Simulation summary

With r²SCAN, we obtain for an SnS-type monolayer of SiTe (in a form that is relaxed from a start with the two planes slid opposite ways, and the metals close together between the chalcogens, on the polar form's lattice) (remark: not checked against measurements; the gap closes away from the polar form, so it's sensitive to the k-mesh; the gap closes, so it's sensitive to the k-mesh) an energy relative to the polar form of -601.11 meV per 4-atom cell.
Calculations on 1L SnGeSSe (SnS-type, top Ge/Se, bottom Sn/S) (in a form with the cell's two metals shifted opposite ways, on the polar form's lattice) with r2SCAN+rVV10 (remark: not checked against measurements) yield an energy relative to the polar form of 146.38 meV per 4-atom cell.
Calculations on a single GeSe sheet adopting the SnS crystal structure (at +4% biaxial strain, in a form that is relaxed from a start with the two planes slid opposite ways, and the metals close together between the chalcogens, on the polar form's lattice) with r2SCAN+rVV10 (remark: not checked against measurements) yield an energy relative to the polar form of -42.29 meV per 4-atom cell.
With r2SCAN+rVV10, we obtain for 1L PbSnSeTe (SnS-type, top Sn/Te, bottom Pb/Se) (zigzag-polarized form, at the polar phase's lattice) (remark: not checked against measurements) an energy relative to the polar form of 1.50 meV per 4-atom cell.
With LDA, we obtain for an SnS-type monolayer of SnTe (at +4% strain along the armchair axis with the other axis held, in a form that is relaxed from a start with the two planes slid opposite ways, and the metals close together between the chalcogens, on the polar form's lattice) (remark: not checked against measurements) an energy relative to the polar form of 195.36 meV per 4-atom cell.
With r2SCAN+rVV10, we obtain for Janus monolayer SnSiS2 of SnS type with Si–S in the top sublayer and Sn–S in the bottom sublayer (zigzag-polarized form, at the polar phase's lattice) (remark: not checked against measurements; the gap closes away from the polar form, so it's sensitive to the k-mesh) an energy relative to the polar form of 881.08 meV per 4-atom cell.
With r2SCAN+rVV10, we obtain for 1L PbGeSSe (SnS-type, top Ge/Se, bottom Pb/S) (zigzag-polarized form, at the polar phase's lattice) (remark: not checked against measurements) an energy relative to the polar form of 86.09 meV per 4-atom cell.
With r²SCAN, we obtain for an SnS-type monolayer of PbSnSe2 (Sn and Se above, Pb and Se below) (in a form with the polar displacement along the diagonal, on its own relaxed lattice) (remark: not checked against measurements) an energy relative to the polar form of 7.59 meV per 4-atom cell.